DFT results

| Compound | Symmetry | Method | Remark | V/N [Å³/atom] |
|---|---|---|---|---|
| BaSrP2F10 | Imm2 | PBEsol | doubtful: it relaxed to a cell whose proportions differ from the given one's by over 8% | 16.4 |
| Xe | Im-3m | rVV10 | - | 55.4 |
| GeMo$_2$Nb$_4$Si$_3$Zr$_2$ | C2 | r2SCAN | - | 16.7 |
| CrRh$_5$V$_2$ | Imm2 | r2SCAN | doubtful | 13.5 |